crystal & symmetry & method & interband contribution to ε$_{2}$ at 3 eV & interband contribution to ε$_{2}$ at 5 eV \\
\hline
Y$_{2}$Ag$_{5}$ & Ibam & r²SCAN & 7.1 & 6.4 \\